At the HSE06 level, a (110) slab of Ca1 In1 N1 Sr1 (Cmcm) (10.6 Å film) (remark: doubtful: it includes the strain energy of another functional's geometry) shows a surface energy of 0.88 J/m². At the r2SCAN level, a (111) slab of Cl6 Rb2 Re1 (Fm-3m) (11.5 Å film) (remark: not the ground state) shows a surface energy of 0.09 J/m². According to HISS, the (001) surface of Pb4CdS5 (I4/m) (11.7 Å film) (remark: doubtful: it includes the strain energy of another functional's geometry) has a surface energy of 0.12 J/m². At the LDA level, a (10-10) slab of chromium monogermanide (CrGe) (P6/mmm) (5.7 Å film) (remark: doubtful: it includes the strain energy of another functional's geometry) shows a surface energy of 2.40 J/m².